Calculated properties

* SeTe (space group C2), (100) slab, thickness t = 11.1 Å: PBEsol surface energy 0.47 J/m²
* Hf4ZrTiN6 (space group C2/m): PET-OMat-S (machine-learned potential) bulk modulus 247 GPa
* AlIn3N6Sc2 (space group P3m1), In-site Hg (Hg_In) (site 2 of 3), with 16.7% mercury: PBEsol calculated widest gap near the Fermi level 0.595 eV, calculated gap between filled and empty levels 0.000 eV
* NbP2V (space group Imm2): PET-MAD-S 1.6 (machine-learned potential) lowest optical phonon at the zone centre (negative if imaginary) 195.5 cm⁻¹
* MnCoP (space group Pnma): r2SCAN density of states within about 0.4 eV of the Fermi level 0.333 states/eV per atom, spin polarisation near the Fermi level -24.69 %, largest spin moment on one atom 3.138 μB
* NiFeSb (space group R3m), Ag substituting for Ni, 1 in 8: PBEsol substitution energy 1.77 eV
* Al2CuS4, Al-site Ge (Ge_Al) (4-fold site) in a sheet, substituted fraction x = 1/8: PBEsol substitution energy 1.90 eV
* HgPSe3 (space group C2/c), sheet, 1 layer: PBE+D3(BJ) energy of formation -0.03 eV per atom
* Cd2O4Sn, film, in (010) orientation,, around 10 Å in thickness: HSE06@PBE calculated band gap 2.02 eV
* GeHfO4 (space group P2/c), (001) slab, thickness t = 9.9 Å: PBEsol surface energy 1.20 J/m²
* HfS4Sn (space group Imma), (110) slab, thickness t = 7.7 Å: HSE06@PBE calculated smallest direct gap 1.806 eV
* SSb2SeTe (space group P2_1/m): PBE+D3(BJ) lattice constant a 7.017 Å, lattice constant b 4.056 Å, lattice constant c 10.04 Å, density 5.798 g/cm³, mean distance to the nearest neighbour 2.766 Å, β of the conventional cell 104.9 °
* Ce2GeSi (space group Pmn2_1): MACE-MPA-0 (machine-learned potential) lowest optical phonon at the zone centre (negative if imaginary) 65.11 cm⁻¹
* TiBr3 (space group R-3), neutral O interstitial, 32-atom cell: PBE+D3(BJ) density of states within about 0.4 eV of the Fermi level 0.499 states/eV per atom, spin polarisation near the Fermi level 86.27 %, net spin moment of the cell 6 μB, largest spin moment on one atom 0.795 μB
* Mn2SnW (space group Fm-3m), W-site Ti (Ti_W), with 25% titanium: LDA (remark: doubtful) density of states within about 0.4 eV of the Fermi level 0.704 states/eV per atom, spin polarisation near the Fermi level -12.05 %
* CaCo4O8 (space group R-3m): PBE lattice constant a 5.648 Å, lattice constant c 16.41 Å
* Al4P2S3 (space group P-6m2): PBE (remark: doubtful) density of states within about 0.4 eV of the Fermi level 0.185 states/eV per atom
* C10Si8SnTa (space group Pm): GFN1-xTB (tight binding) volume 11.7 Å³ per atom
* Al2As3Ga (space group Cmc2_1): GFN1-xTB (tight binding) bulk modulus 63 GPa
* AsGa (space group R-3m), (0001) slab, thickness t = 13.3 Å: rSCAN surface energy 1.30 J/m² [experiment: AsGa (F-43m): surface energy 0.87 J/m² ((110) face, fracture energy, fracture experiments)]
* Cd5MgO6 (space group P3m1): MACE-MPA-0 (machine-learned potential) volume 16.3 Å³ per atom
* LaSeBr (space group Pnma), (010) surface, 9.0 Å film: HSE06@PBE calculated band gap 3.38 eV
* HgMg3S2Se2 (space group P3m1), (11-20) surface, 4.1 Å film: HSE06@PBE calculated smallest direct gap 3.508 eV
* InSe4Ta4Te4 (space group F-43m), (001) slab, thickness t = 16.8 Å: PBEsol (remark: doubtful: it includes the strain energy of another functional's geometry) surface energy 0.32 J/m²
* BaHf2O6Sr (space group P4/mmm): PBEsol volume 14.0 Å³ per atom
* Ge4Si2Ta3 (space group C222): PBEsol lattice constant a 4.889 Å, lattice constant b 8.461 Å, lattice constant c 6.680 Å, density 10.69 g/cm³, mean distance to the nearest neighbour 2.603 Å, mean distance from Ta to its 10 nearest neighbours 2.752 Å
* Ag3O4 (space group P2_1/c), neutral native O interstitial (O_i), Ag-rich environment, 28 atoms per supercell: PBE (remark: doubtful: it includes the strain energy of another functional's geometry) defect formation energy 1.35 eV
* NbSe2, sheet: PBEsol work function 5.58 eV
* α-SnO (space group P4/nmm): SevenNet-0 (machine-learned potential) (remark: doubtful: it includes the strain energy of another functional's geometry) energy of formation -1.31 eV per atom [experiment: formation enthalpy -285.8 kJ/mol, or -1.481 eV/atom (298 K)]
* Ga8Te2Se3S3 (space group P3m1): HSE06@PBE calculated band gap 0.78 eV
* Sn2Si3CGe4 (space group Imm2), V substituting for Si (site 3 of 3), 1 in 9: LDA (remark: doubtful: it includes the strain energy of another functional's geometry) substitution energy 2.28 eV
* SbScSeTe2 (space group R3m), ultrathin sheet, layer number N = 1: r2SCAN+D3(BJ) energy of formation -0.75 eV per atom